Computed values

1. monoclinic zirconia, zirconium vacancy defect, charge -1, spin 1/2, about C1 symmetry, nucleus: O with 1 O at 1.31 Å and 1 Zr at 2.75 Å, part of the defect and with the most spin: DD-PBE0 on HSE06 geometries (remark: the state is in doubt) ¹⁷O A_iso -45.5 MHz, uniaxial hyperfine constant b of the oxygen-17 nucleus (A∥ = a + 2b) -107 MHz, e²qQ/h for ¹⁷O 17.7 MHz, local spin population from Voronoi analysis 0.626 electrons
2. α-quartz SiO2 [P3221], P on Si's site, charge 0, spin 1/2, about C2 symmetry, nucleus: O with 1 P at 1.59 Å and 1 Si at 1.63 Å, 1.59 Å from the atom with the most spin, mean of 2 alike: r²SCAN on HSE06 geometries (remark: this charge is never the stable one; in a test radical the isotropic part was over 25% off the all-electron value) ¹⁷O A_iso -23.2 MHz, uniaxial hyperfine constant b of the oxygen-17 nucleus (A∥ = a + 2b) -4.21 MHz
3. alpha-alumina, yttrium substitutional on aluminum, charge +1, spin 1/2, about C1 symmetry, nucleus: O with 3 Al at 1.86 to 1.95 Å and 1 Y at 2.14 Å, 2.25 Å from the atom with the most spin: PBEsol on HSE06 geometries ¹⁷O A_iso -28.7 MHz, uniaxial hyperfine constant b of the oxygen-17 nucleus (A∥ = a + 2b) -31.8 MHz, e²qQ/h for ¹⁷O -2.32 MHz, local spin population from Voronoi analysis 0.195 electrons
4. HZO [Pc, #7], iron substitutional on hafnium, polar orthorhombic phase, Hf and Zr in alternate (001) planes, charge -1, spin 5/2, about C1 symmetry, nucleus: O with 1 Fe at 1.97 Å, 1 Hf at 2.14 Å and 1 Zr at 2.14 Å, 1.97 Å from the atom with the most spin: HSE06 ¹⁷O A_iso -12.0 MHz, uniaxial hyperfine constant b of the oxygen-17 nucleus (A∥ = a + 2b) -2.20 MHz, e²qQ/h for ¹⁷O 2.26 MHz, quadrupole asymmetry parameter 0.85, local spin population from Voronoi analysis 0.143 electrons, Ns↑ − Ns↓ in the atom's PAW sphere 0.008 electrons